DFT results

According to RPBE//r2SCAN+rVV10, the reaction In* + 3 F* + Hdmae(g) → In vacancy + InF2(dmae)(g) + HF(g) (dmae = 2-dimethylaminoethoxide) at a top In atom (originally bonded to 6 F) on (01-12) InF3 surface (1.17 nm² supercell) (remark: r2SCAN+rVV10 missed its lab check on which materials etch) has an overall reaction energy per atom removed of 2.84 eV.